First-principles data

## antipolar o-phase of ZrO₂ with space group P 2_1/b 2_1/c 2_1/a (Pbca), clamped to the polar phase's (111) plane at -1% biaxial strain, in its own lowest orientation
LDA results
remark: not checked against measurements
shortest edge of the pseudocubic cell: 4.978 Å
middle edge of the pseudocubic cell: 5.013 Å
longest edge of the pseudocubic cell: 5.192 Å

## tetragonal (P42/nmc) ZrO2 with Mg on 6.25% of the cation sites and compensating vacancies on 3.12% of the O sites, stress-free, one quasi-random Zr30Mg2O62 cell
PBEsol results
remark: not checked against measurements
shortest edge of the pseudocubic cell: 5.067 Å
middle edge of the pseudocubic cell: 5.071 Å
longest edge of the pseudocubic cell: 5.145 Å

## non-polar orthorhombic (Pbcn) HfO2 with Y on 6.25% of the cation sites and compensating vacancies on 1.56% of the O sites, stress-free, one quasi-random Hf30Y2O63 cell
PBEsol results
shortest edge of the pseudocubic cell: 4.950 Å
middle edge of the pseudocubic cell: 5.205 Å
longest edge of the pseudocubic cell: 5.671 Å

## antipolar orthorhombic (Pbca) Hf0.5Zr0.5O2 with Ca on 3.12% of the cation sites and compensating vacancies on 1.56% of the O sites, clamped to the polar phase's (111) plane at -3% biaxial strain, in its own lowest orientation, one quasi-random Zr16Hf15CaO63 cell
LDA results
remark: not checked against measurements
shortest edge of the pseudocubic cell: 4.928 Å
middle edge of the pseudocubic cell: 4.993 Å
longest edge of the pseudocubic cell: 5.138 Å

## tetragonal (P42/nmc) HfO2 with Y on 12.5% of the cation sites and Ta on 12.5% of the cation sites, stress-free, one quasi-random Hf24Y4Ta4O64 cell
r2SCAN+rVV10 results
remark: not checked against measurements
shortest edge of the pseudocubic cell: 5.084 Å
middle edge of the pseudocubic cell: 5.096 Å
longest edge of the pseudocubic cell: 5.165 Å

## antipolar orthorhombic HfO₂ (space group Pbca) in which yttrium and scandium substitute for 3.12% and 3.12% of the cations, respectively, and 1.56% of the oxygen sites are left empty to compensate, stress-free, one quasi-random Hf30YScO63 cell
PBEsol results
remark: not checked against measurements
shortest edge of the pseudocubic cell: 5.002 Å
middle edge of the pseudocubic cell: 5.066 Å
longest edge of the pseudocubic cell: 5.222 Å

## monoclinic P21/c phase of HfO₂ with 3.12% uncompensated vacancies on the O sublattice, clamped to the polar phase's (001) plane at 0% biaxial strain, in its own lowest orientation, Hf32O62 cell
r²SCAN results
remark: not checked against measurements
shortest edge of the pseudocubic cell: 5.028 Å
middle edge of the pseudocubic cell: 5.245 Å
longest edge of the pseudocubic cell: 5.263 Å

## P21/c HfO₂ with 3.12% of the cations replaced by Mg, charge-balanced by O vacancies at 1.56% site concentration, clamped to the polar phase's (111) plane at +1% biaxial strain, in its own lowest orientation, one quasi-random Hf31MgO63 cell
LDA results
remark: not checked against measurements
shortest edge of the pseudocubic cell: 4.871 Å
middle edge of the pseudocubic cell: 5.012 Å
longest edge of the pseudocubic cell: 5.236 Å

## monoclinic (P21/c) Hf0.5Zr0.5O2 with N on 1.56% of the anion sites and F on 1.56% of the anion sites, stress-free, one quasi-random Hf16Zr16O62NF cell
LDA results
remark: not checked against measurements
shortest edge of the pseudocubic cell: 5.076 Å
middle edge of the pseudocubic cell: 5.158 Å
longest edge of the pseudocubic cell: 5.237 Å

## La,Si-codoped m-HfO₂ (P21/c), 6.25% La and 3.12% Si per cation site, compensating V_O on 1.56% of O sites, stress-free, one quasi-random Hf29La2SiO63 cell
r2SCAN+rVV10 results
remark: not checked against measurements
shortest edge of the pseudocubic cell: 5.148 Å
middle edge of the pseudocubic cell: 5.202 Å
longest edge of the pseudocubic cell: 5.308 Å

## indium and tantalum co-doped Hf₀.₅Zr₀.₅O₂, monoclinic P21/c polymorph, 12.5% and 12.5% of cation sites respectively, stress-free, one quasi-random Hf12Zr12In4Ta4O64 cell
r2SCAN+rVV10 results
remark: not checked against measurements
shortest edge of the pseudocubic cell: 5.097 Å
middle edge of the pseudocubic cell: 5.197 Å
longest edge of the pseudocubic cell: 5.262 Å

## strontium-doped tetragonal Hf₀.₅Zr₀.₅O₂ (space group P42/nmc) with Sr on 3.12% of its cation sites and compensating vacancies on 1.56% of its O sites, clamped to the polar phase's (001) plane at -1% biaxial strain, in its own lowest orientation, one quasi-random Zr16Hf15SrO63 cell
r²SCAN results
remark: not checked against measurements; the tetragonal cell is distorted, and is tetragonal only on average
shortest edge of the pseudocubic cell: 5.007 Å
middle edge of the pseudocubic cell: 5.138 Å
longest edge of the pseudocubic cell: 5.225 Å

## P21/c HfO₂ with 6.25% of the cations replaced by Sc, charge-balanced by O vacancies at 1.56% site concentration, clamped to the polar phase's (111) plane at +1% biaxial strain, in its own lowest orientation, one quasi-random Hf30Sc2O63 cell
LDA results
remark: not checked against measurements
shortest edge of the pseudocubic cell: 4.868 Å
middle edge of the pseudocubic cell: 5.018 Å
longest edge of the pseudocubic cell: 5.232 Å

## Ca/W co-doped tetragonal ZrO₂ (P42/nmc) with 6.25% Ca and 6.25% W on the cation sites, stress-free, one quasi-random Zr28Ca2W2O64 cell
r²SCAN results
remark: not checked against measurements; the tetragonal cell is distorted, and is tetragonal only on average
shortest edge of the pseudocubic cell: 5.107 Å
middle edge of the pseudocubic cell: 5.113 Å
longest edge of the pseudocubic cell: 5.268 Å

## monoclinic (P21/c) HfO2 with Ti on 6.25% of the cation sites, clamped to the polar phase's (111) plane at -2% biaxial strain, in its own lowest orientation, one quasi-random Hf30Ti2O64 cell
r²SCAN results
remark: not checked against measurements; the monoclinic phase is strongly distorted
shortest edge of the pseudocubic cell: 5.018 Å
middle edge of the pseudocubic cell: 5.136 Å
longest edge of the pseudocubic cell: 5.352 Å

## antipolar Pbca phase of Hf₀.₅Zr₀.₅O₂ with In substituted on 12.5% of the cation sites and 3.12% of the O sites vacant for charge compensation, stress-free, one quasi-random Hf14Zr14In4O62 cell
LDA results
remark: not checked against measurements
shortest edge of the pseudocubic cell: 5.006 Å
middle edge of the pseudocubic cell: 5.025 Å
longest edge of the pseudocubic cell: 5.189 Å

## aluminum and tantalum co-doped ZrO₂, monoclinic P21/c polymorph, 6.25% and 6.25% of cation sites respectively, clamped to the polar phase's (001) plane at -2% biaxial strain, in its own lowest orientation, one quasi-random Zr28Al2Ta2O64 cell
LDA results
remark: not checked against measurements
shortest edge of the pseudocubic cell: 4.877 Å
middle edge of the pseudocubic cell: 5.103 Å
longest edge of the pseudocubic cell: 5.297 Å

## antipolar Pbca phase of Hf₀.₅Zr₀.₅O₂ with Al substituted on 6.25% of the cation sites and 1.56% of the O sites vacant for charge compensation, clamped to the polar phase's (001) plane at +3% biaxial strain, in its own lowest orientation, one quasi-random Hf15Zr15Al2O63 cell
r²SCAN results
remark: not checked against measurements
shortest edge of the pseudocubic cell: 4.891 Å
middle edge of the pseudocubic cell: 5.181 Å
longest edge of the pseudocubic cell: 5.418 Å

## tetragonal (P42/nmc) HfO2 with Ge on 25% of the cation sites, stress-free, one quasi-random Hf24Ge8O64 cell
r2SCAN+rVV10 results
remark: not checked against measurements; the tetragonal cell is distorted, and is tetragonal only on average
shortest edge of the pseudocubic cell: 4.938 Å
middle edge of the pseudocubic cell: 4.999 Å
longest edge of the pseudocubic cell: 5.271 Å

## N-doped tetragonal (P42/nmc) HfO₂ with N on 9.38% of anion sites and charge-compensating O vacancies on 4.69% of O sites, stress-free, Hf32O55N6 cell
r2SCAN+rVV10 results
remark: not checked against measurements
shortest edge of the pseudocubic cell: 5.049 Å
middle edge of the pseudocubic cell: 5.063 Å
longest edge of the pseudocubic cell: 5.115 Å

## tetragonal (P42/nmc) ZrO2 with Dy on 6.25% of the cation sites and compensating vacancies on 1.56% of the O sites, stress-free, one quasi-random Zr30Dy2O63 cell
PBEsol results
remark: not checked against measurements
shortest edge of the pseudocubic cell: 5.085 Å
middle edge of the pseudocubic cell: 5.093 Å
longest edge of the pseudocubic cell: 5.160 Å

## nickel-doped tetragonal ZrO₂ (space group P42/nmc) with Ni on 6.25% of its cation sites and compensating vacancies on 3.12% of its O sites, stress-free, one quasi-random Zr30Ni2O62 cell
LDA results
remark: not checked against measurements
shortest edge of the pseudocubic cell: 5.019 Å
middle edge of the pseudocubic cell: 5.024 Å
longest edge of the pseudocubic cell: 5.080 Å

## barium-doped tetragonal HfO₂ (space group P42/nmc) with Ba on 3.12% of its cation sites and compensating vacancies on 1.56% of its O sites, clamped to the polar phase's (111) plane at +3% biaxial strain, in its own lowest orientation, one quasi-random Hf31BaO63 cell
LDA results
remark: not checked against measurements; the tetragonal cell is distorted, and is tetragonal only on average
shortest edge of the pseudocubic cell: 5.079 Å
middle edge of the pseudocubic cell: 5.096 Å
longest edge of the pseudocubic cell: 5.175 Å

## tetragonal (P42/nmc) HfO2 with Ca on 3.12% of the cation sites and compensating vacancies on 1.56% of the O sites, clamped to the polar phase's (111) plane at +2% biaxial strain, in its own lowest orientation, one quasi-random Hf31CaO63 cell
r²SCAN results
remark: not checked against measurements; the tetragonal cell is distorted, and is tetragonal only on average
shortest edge of the pseudocubic cell: 5.097 Å
middle edge of the pseudocubic cell: 5.105 Å
longest edge of the pseudocubic cell: 5.224 Å